Calculated properties

Within rev-vdW-DF2, the reaction Rh(acac)3* + H* → Rh(acac)2* + Hacac* on Rh(111) precovered with 7.6 H per nm² (1.57 nm² cell, Hacac: acetylacetone (enol), acac: acetylacetonate) (remark: the barrier may be too high, as the path starts above the reactants' lowest state; DFT didn't follow the whole path) is found to have a Rh-O separation at the saddle point for the dissociating bond of 3.00 Å, a length of the forming O-H bond in the transition state of 1.34 Å, a rigid-slab imaginary frequency at the first-order saddle point, given as a positive number of 1330 cm-1, a transition-state net Bader charge of the adsorbate of -0.56 e and a ΔZPE‡ (forward) of -0.10 eV.